Calculated properties

SevenNet-0 (machine-learned potential) run on Y2Fe2Ga intermetallic [#71] (remark: doubtful: it relaxed to a cell whose proportions differ from the given one's by over 8%) finished: B0 = 81 GPa
HSE03 run on MgYAlSn2 intermetallic [#156] finished: B0 = 56 GPa
DFT (PBEsol) run on Ba4Se3Te [Pmmm] finished: B0 = 38 GPa
MACE-MPA-0 (machine-learned potential) run on Ag4PbSiS6 [Cm] finished: B0 = 44 GPa